DFT results

With B2GP-PLYP-D3(BJ)//ωB97X-D3(BJ), we obtain for electron-impact ion-pair formation from gas-phase SiH2(NH2) giving SiH(NH2)⁺ and H⁻ (remark: not checked against measurements) a thermodynamic threshold energy at 0 K of 10.00 eV. With B2GP-PLYP-D3(BJ)//ωB97X-D3(BJ), we obtain for the gas-phase dissociative electron attachment e⁻ + TiCl(OMe)3 → Ti(OMe)3⁻ + Cl (remark: not checked against measurements) a thermodynamic threshold energy at 0 K of 4.45 eV. With ωB97M-V//ωB97X-D3(BJ), we obtain for the gas-phase dissociative ionization e⁻ + CaMe2 → CaMe⁺ + CH3 + 2 e⁻ (remark: not checked against measurements) a thermodynamic threshold energy at 0 K of 7.64 eV. With r²SCAN-D4//ωB97X-D3(BJ), we obtain for the gas-phase dissociative ionization e⁻ + Si(OMe)3(OtBu) → Si(OMe)2(OtBu)⁺ + OCH3 + 2 e⁻ (remark: not checked against measurements) a thermodynamic threshold energy at 0 K of 10.90 eV.